Calculated properties

Crystal & Case & Theory & Voronoi spin population of the atom [electrons] \\
\hline
silicon-I & Bi–Au complex (Bi$_{Si}$–Au$_{Si}$), charge -1, spin 1/2, about C1 symmetry, nucleus: Si with 3 Si at 2.32 to 2.36 Å and 1 Au at 2.38 Å, with the most spin & r²SCAN on HSE06 geometries & 0.197 \\